DFT results

Formula; Space group; Theory; Remark; ΔE vs. P312 order [meV atom⁻¹]
LaPtSbO6; P-31m; BEEF-vdW; -; 48.40
SrSbAsO6; P-31m; LDA; -; 24.14
CsSnBiBr6; P-31m; r²SCANh; doubtful: it includes the strain energy of another functional's geometry; 66.78